First-principles data

NaCl-type MgO with 4 Be substituted for Mg per 16 formula units (one quasi-random cell, (001) film clamped to the lattice of NbN, space group P1) was studied in r2SCAN+rVV10 (remark: not checked against measurements; the rock-salt cell is far from its ideal form), where its largest displacement of Be from its ideal site equals 0.91 Å.